Calculated properties

With GW (G0W0 from HSE06), we obtain for Ag2O3 (Fdd2) (-1% biaxial strain in the (100) plane) a calculated band gap of 1.87 eV.

With rev-vdW-DF2, we obtain for LuHI2 (P63/mmc) (+1.6% uniaxial strain along [11-20]) a calculated band gap of 2.71 eV.